Calculated properties

Ba12RhPt5 (C2/m) by r2SCAN+rVV10 -> mean atomic volume 43.8 Å3/atom
cubic NaMgIrH6 (P-43m, no. 215) by r2SCAN meta-GGA -> electron DOS mass mde 1.2 m_e, conduction-band effective DOS at 300 K 3.2e+19 cm^-3, ΔE to next CB 0.00 eV, hole effective mass 21 m_e, density of states effective mass of holes 31 m_e, effective density of states in the valence band at 300 K 4.2e+21 cm^-3
tetragonal BaMg2Ag4 (I4/mmm, no. 139) by r2SCAN meta-GGA -> K0 52 GPa
trigonal BiPt2Te3 (P-3m1, no. 164) by r2SCAN+rVV10 (remark: metallic, and in good metals electrons carry most of the heat) -> Pugh's ratio B/G 1.98, P-wave velocity VP 3.11 km/s, transverse wave speed cT 1.71 km/s, average acoustic velocity 1.91 km/s, Debye temperature TD 193 K, lower limit of lattice thermal conductivity 0.42 W/mK
Ca2TiPt4Ga3 (P-4m2) by r2SCAN meta-GGA -> average volume of calcium atoms by Bader partitioning 13.4 Å3, average volume of titanium atoms by Bader partitioning 11.1 Å3, average volume of platinum atoms by Bader partitioning 25.9 Å3, average volume of gallium atoms by Bader partitioning 15.1 Å3
RaFeO3 (R3m) by r2SCAN+U -> electron mass m* in the basal (ab) plane 3.1 m_e
orthorhombic Y2Al3 (Fdd2, no. 43) by r2SCAN meta-GGA -> D(EF) 0.72 per eV per atom
InAlF6 (R-3) by r2SCAN meta-GGA -> Pugh's ratio B/G 0.78, P-wave velocity VP 4.36 km/s, transverse wave speed cT 3.00 km/s, average acoustic velocity 3.26 km/s, Debye temperature TD 419 K, lower limit of lattice thermal conductivity 1.1 W/mK
orthorhombic Ni5Cu2Al (Pbam, no. 55) by r2SCAN meta-GGA -> occupation n_3d per Ni atom 8.9, normalized first moment of the occupied Ni 3d projected density of states about EF -1.78 eV, occupation n_3d per Cu atom 9.7, normalized first moment of the occupied Cu 3d projected density of states about EF -3.26 eV, occupation n_3p per Al atom 2.6, normalized first moment of the occupied Al 3p projected density of states about EF -4.34 eV
orthorhombic MnSnCl4 (Pmn2_1, no. 31) by r2SCAN+U+rVV10 -> b-axis electron effective mass 0.47 m_e, electron effective mass along c 0.55 m_e, electron effective mass along a 0.64 m_e
Tl3IrF6 (Immm) by r2SCAN meta-GGA -> energy above the convex hull 39 meV atom⁻¹, cohesive energy 3.67 eV/atom, D_calc 7.76 g/cc, DFT+SOC formation energy -1.759 eV/atom
ScHfCu2Al4 (Amm2) by r2SCAN meta-GGA -> average volume of scandium atoms by Bader partitioning 11.6 Å3, average volume of hafnium atoms by Bader partitioning 16.4 Å3, average volume of copper atoms by Bader partitioning 23.5 Å3, average volume of aluminum atoms by Bader partitioning 13.4 Å3
hexagonal ZrPt2Zn3 (P6/mmm, no. 191) by r2SCAN meta-GGA -> shortest Zn–Zn distance 2.53 Å, shortest Pt–Zn distance 2.61 Å, shortest Zr–Pt distance 2.93 Å
tetragonal TiFeAl5 (P4/mmm, no. 123) by r2SCAN meta-GGA -> antiferromagnetic ordering temperature 468 K, mean-field ordering temperature 598 K, paramagnetic Curie temperature θp -293 K, spin wave (SW) bandwidth WSW 330 meV, highest magnon speed 140 km/s, minimum magnon velocity v_min 110 km/s
orthorhombic Nb4CAs2 (Pbam, no. 55) by r2SCAN meta-GGA -> K0 183 GPa
rhombohedral MgFe2SnO6 (R3, no. 146) by r2SCAN+U -> K0 188 GPa
triclinic Mn3F8·12H2O (P-1, no. 2) by r2SCAN+U+rVV10 -> single-crystal elastic constant C11 40.6 GPa, single-crystal elastic constant C12 17.9 GPa, single-crystal elastic constant C13 28.3 GPa, single-crystal elastic constant C22 40.5 GPa, single-crystal elastic constant C23 29.7 GPa, single-crystal elastic constant C33 57.7 GPa
monoclinic Sr2IrSn2 (C2/m, no. 12) by r2SCAN meta-GGA -> single-crystal elastic constant C44 28.8 GPa, single-crystal elastic constant C55 27.0 GPa, single-crystal elastic constant C66 20.8 GPa, single-crystal elastic constant C15 0.6 GPa, single-crystal elastic constant C25 5.6 GPa, single-crystal elastic constant C35 -2.3 GPa
monoclinic TlV5Se8 (Cm, no. 8) by r2SCAN meta-GGA -> zz component of the Tl electric-field-gradient tensor in its principal axis system -7.06 ×10²¹ V/m², Tl-site field-gradient asymmetry parameter 0.54
γ-Zr(H2PO4)(PO4)·2H2O by r2SCAN+rVV10 -> ⟨q_Bader⟩(Zr) 2.83 e, ⟨q_Bader⟩(H) 0.64 e, ⟨q_Bader⟩(P) 3.91 e, ⟨q_Bader⟩(O) -1.45 e
orthorhombic TiNb5Mn6 (Immm, no. 71) by r2SCAN meta-GGA -> average interband ε₂ between 800 and 2500 nm 17
tetragonal FeRh5Pd2 (I4/mmm, no. 139) by r2SCAN meta-GGA -> single-crystal elastic constant C11 327 GPa, single-crystal elastic constant C12 196 GPa, single-crystal elastic constant C13 185 GPa, single-crystal elastic constant C33 312 GPa, single-crystal elastic constant C44 137 GPa, single-crystal elastic constant C66 148 GPa
BiSbS3 (Pnma), 121Sb Mössbauer spectrum by r2SCAN+rVV10 -> antimony isomer shift referenced to InSb -6.39 mm/s, quadrupole coupling eQV_zz at the Sb site 9.19 mm/s, zz component of the Sb electric-field-gradient tensor in its principal axis system -21.0 ×10²¹ V/m², Sb-site field-gradient asymmetry parameter 0.03
rhombohedral Ca3Mg7Al2 (R-3m, no. 166) by r2SCAN meta-GGA -> unscreened Drude plasma frequency ħω_p 3.74 eV, lowest bare plasma energy over all polarisations 3.39 eV, lowest plasmon energy 10.84 eV, −ε1/ε2 at 633 nm 0.93, opaque-surface solar absorptance α_sol 24 %, T_vis of a 10 nm film 29 %